Simulation summary

| Formula | Space group | System | measured | Method | Remark | me* [m_0] |
|---|---|---|---|---|---|---|
| InGaO₃ II | - | +3% strain along the [0001] axis, no transverse cell relaxation | - | GGA-PBEsol | - | 0.18 |
| CsGaF₄ | I-4m2, tetragonal | - | - | r²SCAN | - | 0.60 |
| SnSi4C5 | I-4m2 | +1.8% shear strain between [100] and [001] | - | GGA-PBE | - | 0.30 |
| SiCO₄ | Cc, monoclinic | - | - | LAK | - | 0.53 |
| Ag3Na5O4 | I4/mmm | - | - | GGA-PBE | - | 0.72 |
| GaAlP₂ | P-4m2, tetragonal | under biaxial strain of +1% in the (001) plane | - | TASK | doubtful | 0.30 |
| CsNaSeO₄ | P-3m1, trigonal | - | - | AM05 | - | 0.57 |
| GaSBr | Pmmn, orthorhombic | - | - | vdW-DF-C09 | doubtful | 0.62 |
| Sc3InN4 | Cmmm | -2.4% biaxial strain in the (001) plane | - | GLLB-SC | - | 0.41 |
| dirubidium trisulfide (Rb₂S₃) | Cmc2₁, orthorhombic | - | - | PBE+D3(BJ) | - | 0.61 |
| SrMg₂P₂ | P-3m1, trigonal | - | - | SCAN | - | 0.40 |
| InAl3As4 | P-43m | - | - | GLLB-SC | - | 0.14 |
| Sb₂AsPS₈ | - | 2D sheet | - | r²SCAN+D4 | - | 0.54 |
| RbBe₂BO₃F₂ | R32, rhombohedral | in the CsBe₂BO₃F₂ lattice | - | GGA-PBEsol | - | 0.56 |
| pre-perovskite lead(II) titanate | I4/m, tetragonal | under biaxial strain of +1% in the (110) plane | - | GGA-PBEsol | - | 1.01 |
| Cd₂Mg₆S₅Se₃ | P3m1, trigonal | under biaxial strain of +3% in the (0001) plane | - | GGA-PBEsol | - | 0.20 |
| magnesium diiodide (MgI₂) | P4₂/nmc, tetragonal | - | - | r²SCAN+D4 | - | 0.30 |
| Rb₂PtC₂ | P-3m1, trigonal | - | - | TPSS | - | 0.30 |
| Cu2S | P43212 | - | - | GGA-PBEsol | - | 0.29 |
| Ge2N2O | Cmc21 | -0.5% biaxial strain in the (001) plane | - | GGA-PBEsol | - | 0.32 |
| B1 magnesium selenide | - | - | - | SCAN | - | 0.30 |
| Sc₄Al₃N₇ | Immm, orthorhombic | under biaxial strain of +2.4% in the (001) plane | - | GGA-PBE | - | 0.42 |
| HfZrSi₂Se₈ | C222, orthorhombic | - | - | GGA-PBE | - | 0.53 |
| hafnium germanate (HfGeO₄) | P-4m2, tetragonal | - | - | GGA-PBEsol | - | 0.25 |
| MnNiP₂S₆ | C2, monoclinic | - | - | vdW-DF-C09 | doubtful: the gap is so narrow that the bands may be inverted | 1.06 |
| ZnHgS₂ | P-4m2, tetragonal | in the CdHgS₂ lattice | - | PBEsol+D3(BJ) | - | 0.05 |
| molybdic anhydride (MoO₃) | Pna2₁, orthorhombic | - | - | DFT-LDA | - | 0.46 |
| 3R-moly disulfide | R3m, rhombohedral | +1.5% shear deformation between [0001] and [11-20] | MoS2 (P63/mmc): electron mass = 0.85 m_e (approximate, electron-doped surface layer, density of order 1e13 cm-2, ARPES) | PBE+D3(BJ) | doubtful: the result may have an error that comes from the set-up or the analysis | 0.62 |
| chalcopyrite zinc silicon diarsenide | - | - | - | PBEsol+D3(BJ) | - | 0.34 |
| WMo₃Se₈ | Imm2, orthorhombic | under biaxial strain of +0.8% in the (010) plane | - | PBE+D3(BJ) | doubtful | 0.55 |
| GeSc2Se2Te2 | Imm2 | - | - | RPBE | - | 0.46 |
| Pb₂HfTiO₆ | P4mm, tetragonal | under biaxial strain of +0.8% in the (001) plane | - | GGA-PBEsol | doubtful | 0.82 |